compound & lab value & functional & lattice constant a [Å] \\
\hline
zinc-blende beryllium telluride & a = 5.626 Å (sphalerite, 298 K) & RPBE & 5.719 \\